Computed values

According to PBE+D3(BJ), AsPN2Cl4 (space group Cm) (remark: doubtful) has an orientationally averaged effective hole mass (harmonic average) of 3.456 mₑ.